First-principles data

zinc blende GaAs (F-43m, cubic), pair made of an arsenic-on-gallium antisite defect and a tellurium dopant on an arsenic site, charge 0, spin 1/2, about C3v symmetry, nucleus: As with 3 As at 2.51 Å, part of the defect and with the most spin | HSE06 (remark: the isotropic part lacks core polarization; in a test radical the isotropic part was over 25% off the all-electron value) | ⁷⁵As isotropic hfcc: 1145 MHz | ⁷⁵As anisotropic hyperfine constant b (A∥ = a + 2b): 125 MHz